1. In$_{2}$AlPSb$_{2}$ (space group P3m1), neutral In-on-Al antisite, vs. pure elements, 24 atoms/cell: PBEsol formation energy 0.0 eV
2. hexagonal diamond elemental tin (space group P6$_{3}$/mmc), (10$\bar{1}$0)-oriented surface, 8.0 Å thick hydrogen-passivated film: PBE electron affinity 4.2 eV
3. SnSi$_{3}$C$_{2}$Ge$_{2}$ (space group P3m1), neutral Ge-on-Sn antisite, supercell size: 32 atoms: PBEsol (remark: doubtful) density of states within about 0.4 eV of the Fermi level 0.121 states/eV per atom
4. NbSeTe (space group P6$_{3}$mc), nanosheet, 3L: rev-vdW-DF2 (remark: doubtful) work function 5.3 eV